First-principles data

a free-standing (100) film of 8 cation layers cut from tetragonal (P42/nmc) Hf0.5Zr0.5O2, indexed on a 3.6 × 3.6 × 5.2 Å cell, Hf and Zr in alternate planes, in-plane lattice relaxed, with areas as cut, bare; r2SCAN+rVV10 (remark: not checked against measurements; the film left that phase as it relaxed, and what it became depends on the search); average bond length d_avg in cation layer 1 from the surface (mean of both sides of the slab): 2.108 Å; average bond length d_avg in cation layer 2 from the surface (mean of both sides of the slab): 2.137 Å; average bond length d_avg in cation layer 3 from the surface (mean of both sides of the slab): 2.122 Å; average bond length d_avg in cation layer 4 from the surface (mean of both sides of the slab): 2.126 Å
free-standing (10-10) film of 2 cation layers cut from hexagonal (P-3m1) La2O3, hkl relative to a 3.9 Å × 3.9 Å × 6.1 Å cell, unpassivated; r2SCAN+rVV10 (remark: not checked against measurements; it may have no barrier to the lower form; only metastable); average bond length d_avg in cation layer 1 from the surface (mean of both sides of the slab): 2.377 Å
free-standing (100) slab of monoclinic (P21/c) ZrO2 with 2 cation layers, adsorbate-free; r2SCAN+rVV10 (remark: not checked against measurements); average bond length d_avg in cation layer 1 from the surface (mean of both sides of the slab): 2.076 Å
isolated slab of 10 cation layers cleaved from bulk rutile TiO2 (P42/mnm) along the (001) plane, 2×2 surface unit cell, area 84 Å², HCl adsorbed on both sides, 4 on each; r2SCAN+rVV10 (remark: not checked against measurements); average bond length d_avg in cation layer 1 from the surface (mean of both sides of the slab): 1.958 Å; average bond length d_avg in cation layer 2 from the surface (mean of both sides of the slab): 1.930 Å; average bond length d_avg in cation layer 3 from the surface (mean of both sides of the slab): 1.939 Å; average bond length d_avg in cation layer 4 from the surface (mean of both sides of the slab): 1.946 Å; average bond length d_avg in cation layer 5 from the surface (mean of both sides of the slab): 1.948 Å
a free-standing (101) film of 5 cation layers cut from polar orthorhombic (Pmn21) HfO2, indexed on a 3.4 × 5.1 × 3.8 Å cell, bare, faces named by its polarization as cut; r2SCAN+rVV10 (remark: not checked against measurements; the film left that phase as it relaxed, and what it became depends on the search); mean bond length in cation plane 1 from the P+ surface: 2.048 Å; mean bond length in cation plane 2 from the P+ surface: 2.105 Å; mean bond length in cation plane 3 from the P+ surface: 2.111 Å; mean bond length in cation plane 4 from the P+ surface: 2.085 Å; mean bond length in cation plane 5 from the P+ surface: 2.033 Å
β-Ga2O3(001) slab in vacuum (2 cation layers, bulk space group C2/m), hkl relative to a 12.2 Å × 3.0 Å × 5.8 Å cell, unpassivated; r2SCAN+rVV10 (remark: not checked against measurements; the film left that phase as it relaxed, and what it became depends on the search); average bond length d_avg in cation layer 1 from the surface (mean of both sides of the slab): 1.864 Å
isolated GaN(11-20) slab of 7 cation planes built from the P6_3mc wurtzite phase, adsorbate-free; r2SCAN+rVV10 (remark: not checked against measurements); average bond length d_avg in cation layer 1 from the surface (mean of both sides of the slab): 1.869 Å; average bond length d_avg in cation layer 2 from the surface (mean of both sides of the slab): 1.945 Å; average bond length d_avg in cation layer 3 from the surface (mean of both sides of the slab): 1.954 Å; average bond length d_avg in cation layer 4 from the surface (mean of both sides of the slab): 1.947 Å
freestanding MgO thin film with (100) surfaces and 4 cation layers derived from the Fm-3m rocksalt structure, adsorbate-free; r2SCAN+rVV10 (remark: not checked against measurements); average bond length d_avg in cation layer 1 from the surface (mean of both sides of the slab): 2.091 Å; average bond length d_avg in cation layer 2 from the surface (mean of both sides of the slab): 2.097 Å
free-standing (110) film of 10 cation layers cut from zinc blende (F-43m) AlN, 5 H2O adsorbed per side per 54 Å², (2×2) surface unit cell, indices of the 4.4 × 4.4 × 4.4 Å bulk cell; r2SCAN+rVV10 (remark: not checked against measurements); average bond length d_avg in cation layer 1 from the surface (mean of both sides of the slab): 1.848 Å; average bond length d_avg in cation layer 2 from the surface (mean of both sides of the slab): 1.864 Å; average bond length d_avg in cation layer 3 from the surface (mean of both sides of the slab): 1.895 Å; average bond length d_avg in cation layer 4 from the surface (mean of both sides of the slab): 1.888 Å; average bond length d_avg in cation layer 5 from the surface (mean of both sides of the slab): 1.889 Å